Formula & Symmetry & Method & Energy of mixing from HgGa2Se2Te2 and HgAl2Se2Te2 in the C2 structure [meV/atom] \\
\hline
monoclinic HgAlGaSe$_{2}$Te$_{2}$ & #5 & HSE06 hybrid DFT & 1.504 \\